{"compound": "rhombohedral LaAlO3", "space_group": "R-3c", "method": "GGA-PBEsol", "remark": "doubtful: the cell is unstable against strain in DFT", "Young's modulus (Hill average) [GPa]": 216.0, "Poisson's ratio (Hill average)": 0.319, "longitudinal speed of sound in a polycrystal [km/s]": 6.839, "transverse speed of sound in a polycrystal [km/s]": 3.527, "elastic Debye temperature [K]": 532.1}
{"compound": "PbZn2O3", "space_group": "Immm, orthorhombic", "method": "GGA-PBEsol", "electron effective mass [m_e]": 0.92}
{"compound": "Ti2FeN", "space_group": "P6_3/mmc, hexagonal", "method": "r²SCAN", "remark": "doubtful", "formation energy [eV/atom]": -0.93}
{"compound": "MoMnIrGe", "space_group": "F-43m, cubic", "system": "+1% uniaxial strain along [001]", "method": "GGA-PBEsol", "remark": "doubtful", "orbital moment of the most magnetic element [μB]": 0.056, "energy relative to the unstrained cell [meV/atom]": 0.835, "uniaxial stress, positive in tension [GPa]": 2.000}
{"compound": "Ge4S2SeTe", "space_group": "R3m, rhombohedral", "system": "R3m order with 20% unlike pairs", "method": "GGA-PBEsol", "remark": "doubtful: it relaxed to a cell whose proportions differ from the given one's by over 8%", "volume [Å³/atom]": 21.5}
{"compound": "AlZnSbO", "space_group": "P4/nmm, tetragonal", "method": "MACE-MPA-0 (machine-learned potential)", "formation energy [eV/atom]": -1.04}
{"compound": "CaRuC", "space_group": "P4/nmm, tetragonal", "system": "at 4.5 GPa", "method": "DFT-LDA", "density of states within about 0.2 eV of the Fermi level [states/eV per atom]": 0.490}
{"compound": "Cr7Ga3", "space_group": "C2/m, monoclinic", "method": "PBEsol+DMFT", "largest lasting moment of a d shell in the paramagnet [μB]": 0.844, "largest instantaneous moment of a d shell [μB]": 2.229, "mass enhancement of the quasiparticles": 1.610}
{"compound": "Fe3Ni", "space_group": "Cmmm", "method": "rMS-RPBEl", "magnetic moment [μB/atom]": 2.05}
{"compound": "TiNi3", "space_group": "Pmmn, orthorhombic", "method": "HSE", "remark": "without LO-TO splitting", "highest zone-center phonon [cm-1]": 282}
{"compound": "chalcopyrite cadmium tin arsenide", "space_group": "I-42d, tetragonal", "system": "-1.5% biaxial strain in the (110) plane", "method": "HSE", "theoretical smallest direct gap [eV]": 0.349, "measured": "unstrained CdSnAs2 (chalcopyrite, I-42d): band gap = 0.26 eV"}
{"compound": "InYO2", "space_group": "Cccm, orthorhombic", "method": "GGA-PBEsol", "volume [Å³/atom]": 14.4}
{"compound": "Ca3RuO6", "space_group": "C2/m, monoclinic", "system": "on the lattice of Ba3RuO6", "method": "GAM", "remark": "doubtful: a control may not isolate what it is meant to, or may not be quite as described", "density of states within about 0.2 eV of the Fermi level [states/eV per atom]": 0.462}
{"compound": "Cd5ZnS3Se3", "space_group": "P3m1, trigonal", "system": "-2.25% biaxial strain in the (10-10) plane", "method": "r²SCAN", "hole mass (harmonic mean over directions) [m_e]": 0.343, "energy relative to the unstrained cell [meV/atom]": 7.000, "mean in-plane stress, positive in tension [GPa]": -1.777}
{"compound": "4H-ZnS", "space_group": "P63mc", "system": "+2% uniaxial strain along [0001]", "method": "HSE06@PBE", "theoretical band gap [eV]": 3.30, "measured": "unstrained ZnS (4H, P63mc): band gap = 3.85 eV"}
{"compound": "C2Cl6Br5SeTa", "space_group": "Cmc2_1, orthorhombic", "method": "r2SCAN+D3(BJ)", "density [g/cm³]": 3.329, "mean distance to the nearest neighbour [Å]": 2.050, "lattice constant a [Å]": 10.66, "lattice constant b [Å]": 18.33, "lattice constant c [Å]": 9.148, "mean distance from the Cl site to its first shell of neighbours [Å]": 1.771}